Simulation summary

Pd2Be (space group I4/mmm, No. 139) by r2SCAN → modulus of rigidity 70 GPa, Young modulus 186 GPa
Bi3AuO6 (space group P2/m, No. 10) by r2SCAN → modulus of rigidity 31 GPa, Young modulus 83 GPa
Zr6CoIn2 (space group P-62m, No. 189) by r2SCAN → modulus of rigidity 52 GPa, Young modulus 135 GPa
Rh2Pt (space group Pnma, No. 62) by r2SCAN → modulus of rigidity 134 GPa, Young modulus 346 GPa